DFT results

| formula | space group | case | method | result |
|---|---|---|---|---|
| AgCu2MnSe4 | P1 | - | r²SCAN | ΔH_f -0.31 eV atom⁻¹ |
| WMo6 | C2/m | biaxial ε_∥ = +0.8%, (001) plane | EAM (force field) | atomic volume 15.8 Å^3/atom |
| PtInGa | P4/nmm | - | PET-OMat-S (machine-learned potential) | polycrystalline shear modulus in the Voigt-Reuss-Hill approximation 22.97 GPa; modulus of elasticity (Hill average) 63.42 GPa; C11 130.6 GPa; C12 69.41 GPa; C13 71.81 GPa; C33 110.6 GPa |
| W3Se2Te4 | P-6m2 | -1% biaxial strain in the (0001) plane | rev-vdW-DF2 | calculated smallest direct gap 0.617 eV |